DFT results

cubic Tc2La2O7 (space group Fd-3m)
functional: r2SCAN meta-GGA
gain of the lowest order found, collinear or not, over the try's own: 0.0 meV per magnetic atom
gain of a non-collinear order with the crystal held: 0.0 meV per magnetic atom
gain of a non-collinear order over the lowest collinear one: 0.0 meV per magnetic atom
gain of a non-coplanar order over the lowest flat or collinear one: 0.0 meV per magnetic atom
lead of the lowest order, collinear or not, over parallel spins: 71 meV per magnetic atom
magnetisation with spins free to turn: 0.00 T

Fe7Ta3O18 (space group P312)
functional: r2SCAN meta-GGA
gain of the lowest order found, collinear or not, over the try's own: 10.0 meV per magnetic atom
gain of a non-collinear order with the crystal held: 13.6 meV per magnetic atom
angle between the nearest spins that lie on no one line: 133 °
gain of a non-collinear order over the lowest collinear one: 10.0 meV per magnetic atom
gain of a non-coplanar order over the lowest flat or collinear one: 0.0 meV per magnetic atom
lead of the lowest order, collinear or not, over parallel spins: 346 meV per magnetic atom

trigonal IrTiBaO6 (space group P312)
functional: r2SCAN meta-GGA
gain of the lowest order found, collinear or not, over the try's own: 4.1 meV per magnetic atom
gain of a non-collinear order with the crystal held: 2.7 meV per magnetic atom
gain of a non-collinear order over the lowest collinear one: 2.5 meV per magnetic atom

tetragonal CuCaO2 (space group P4/mmm)
functional: r2SCAN+U
gain of the lowest order found, collinear or not, over the try's own: 0.0 meV per magnetic atom
gain of a non-collinear order with the crystal held: 0.0 meV per magnetic atom
gain of a non-collinear order over the lowest collinear one: 0.0 meV per magnetic atom
gain of a non-coplanar order over the lowest flat or collinear one: 0.0 meV per magnetic atom
lead of the lowest order, collinear or not, over parallel spins: 147 meV per magnetic atom
magnetisation with spins free to turn: 0.00 T

rhombohedral Tc3SnCu3CaO12 (space group R-3)
functional: r2SCAN+U
gain of the lowest order found, collinear or not, over the try's own: 15.2 meV per magnetic atom
gain of a non-collinear order with the crystal held: 16.8 meV per magnetic atom
angle between the nearest spins that lie on no one line: 123 °
gain of a non-collinear order over the lowest collinear one: 13.2 meV per magnetic atom
gain of a non-coplanar order over the lowest flat or collinear one: 0.0 meV per magnetic atom
lead of the lowest order, collinear or not, over parallel spins: 157 meV per magnetic atom

orthorhombic MnO (space group Pca21)
functional: r2SCAN+U
gain of the lowest order found, collinear or not, over the try's own: 0.0 meV per magnetic atom
gain of a non-collinear order with the crystal held: 0.0 meV per magnetic atom
gain of a non-collinear order over the lowest collinear one: 0.0 meV per magnetic atom
gain of a non-coplanar order over the lowest flat or collinear one: 0.0 meV per magnetic atom
lead of the lowest order, collinear or not, over parallel spins: 129 meV per magnetic atom
magnetisation with spins free to turn: 0.00 T

orthorhombic Mn5Zn3O8 (space group Pmc21)
functional: r2SCAN+U
gain of the lowest order found, collinear or not, over the try's own: 0.0 meV per magnetic atom
gain of a non-collinear order with the crystal held: 0.0 meV per magnetic atom
gain of a non-collinear order over the lowest collinear one: 0.0 meV per magnetic atom
gain of a non-coplanar order over the lowest flat or collinear one: 0.0 meV per magnetic atom
lead of the lowest order, collinear or not, over parallel spins: 105 meV per magnetic atom
magnetisation with spins free to turn: 0.00 T

monoclinic AlFe3Mn8Li4O16 (space group Pm)
functional: r2SCAN+U
gain of the lowest order found, collinear or not, over the try's own: 5.7 meV per magnetic atom
gain of a non-collinear order with the crystal held: 4.7 meV per magnetic atom
gain of a non-collinear order over the lowest collinear one: 5.7 meV per magnetic atom
gain of a non-coplanar order over the lowest flat or collinear one: 0.0 meV per magnetic atom
lead of the lowest order, collinear or not, over parallel spins: 175 meV per magnetic atom

trigonal TcMo4O14 (space group P3m1)
functional: r2SCAN+U
gain of the lowest order found, collinear or not, over the try's own: 55.6 meV per magnetic atom
gain of a non-collinear order with the crystal held: 6.3 meV per magnetic atom
angle between the nearest spins that lie on no one line: 120 °
gain of a non-collinear order over the lowest collinear one: 4.2 meV per magnetic atom
gain of a non-coplanar order over the lowest flat or collinear one: 0.0 meV per magnetic atom
lead of the lowest order, collinear or not, over parallel spins: 176 meV per magnetic atom

orthorhombic Ru2TiCrSrBa2KO12 (space group Cmme)
functional: r2SCAN meta-GGA
gain of the lowest order found, collinear or not, over the try's own: 7.3 meV per magnetic atom
gain of a non-collinear order with the crystal held: 8.4 meV per magnetic atom
angle between the nearest spins that lie on no one line: 162 °
gain of a non-collinear order over the lowest collinear one: 7.3 meV per magnetic atom
gain of a non-coplanar order over the lowest flat or collinear one: 0.0 meV per magnetic atom
lead of the lowest order, collinear or not, over parallel spins: 258 meV per magnetic atom

monoclinic Sn4Mn3Li8O15 (space group C2/m)
functional: r2SCAN+U
gain of the lowest order found, collinear or not, over the try's own: 0.0 meV per magnetic atom
gain of a non-collinear order with the crystal held: 0.0 meV per magnetic atom
gain of a non-collinear order over the lowest collinear one: 0.0 meV per magnetic atom
gain of a non-coplanar order over the lowest flat or collinear one: 0.0 meV per magnetic atom
lead of the lowest order, collinear or not, over parallel spins: 22 meV per magnetic atom
magnetisation with spins free to turn: 0.00 T

hexagonal Pt2Fe3LiO9 (space group P63/mcm)
functional: r2SCAN+U
gain of the lowest order found, collinear or not, over the try's own: 19.1 meV per magnetic atom
gain of a non-collinear order with the crystal held: 21.9 meV per magnetic atom
angle between the nearest spins that lie on no one line: 120 °
gain of a non-collinear order over the lowest collinear one: 19.1 meV per magnetic atom
gain of a non-coplanar order over the lowest flat or collinear one: 0.0 meV per magnetic atom
lead of the lowest order, collinear or not, over parallel spins: 271 meV per magnetic atom